DFT results

With HSE, we obtain for Hf$_{2}$TiRu$_{3}$Fe$_{3}$Ge$_{3}$ (No. 44) (remark: doubtful) a conduction-band effective mass of 1.41 m₀.

With GGA-PBEsol, we obtain for Ca$_{5}$Au$_{2}$O$_{8}$ (No. 139) a conduction-band effective mass of 0.52 m₀.

With GGA-PBEsol, we obtain for Ba4Cu2AsP (P2/m) (remark: doubtful) a conduction-band effective mass of 0.27 m₀.

With HSE, we obtain for TlGa$_{3}$Al$_{2}$As$_{6}$ (No. 156) a conduction-band effective mass of 0.07 m₀.

Calculations on CaCdBr$_{2}$ (No. 166) with r²SCAN yield a conduction-band effective mass of 0.40 m₀.

With r²SCAN, we obtain for Ca$_{6}$ZrS$_{8}$ (No. 225) a conduction-band effective mass of 0.66 m₀.

With LMBJ, we obtain for CaSc2O4 (P21/m) a conduction-band effective mass of 1.48 m₀.

Calculations on Cs$_{3}$RbCl$_{4}$ (No. 65) with r²SCAN yield a conduction-band effective mass of 0.43 m₀.